First-principles data

Ca4DyO5 (I4/m) / r2SCAN / least plasma energy over polarisations 3.60 eV / ratio of the second-greatest to the greatest of the three principal plasma energies 0.92 / share of sunlight that a flat surface absorbs 47 % / transmittance of daylight through a film 10 nm thick 97 % / plasmonic quality −ε1/ε2 at 633 nm 0.95 / reflectance at 633 nm 47 %
Li2Mn2N3 (C2/m), (20-1) surface / r2SCAN / work function 2.86 eV
tetragonal Sc2Cd2O (103) surface (P4/nmm, no. 129) / r2SCAN+rVV10 / surface energy 1.20 J/m2
cubic ScTc2 (Fd-3m, no. 227) / r2SCAN with the coupling to phonons / Sommerfeld coefficient γ in r2SCAN 14.17 mJ/(mol K²)
tetragonal sodium bismuth double tungstate (I-4, no. 82) / r2SCAN+rVV10 / energy of formation -2.20 eV/atom
cubic MnCo7 (100) surface (Fm-3m, no. 225) / r2SCAN / surface energy 2.36 J/m2
rhombohedral Li3Pt4Ge (R-3m, no. 166), spin-orbit: if heavy / Ziman's formula (on r2SCAN's electron-phonon coupling, with PBEsol's spin-orbit correction) / rise of the phonon-limited resistivity with temperature at 300 K in r2SCAN, with any correction for spin-orbit coupling 0.366 % per K
HgCd2S3 (I-4m2) / HSE06 / calculated least direct gap 1.50 eV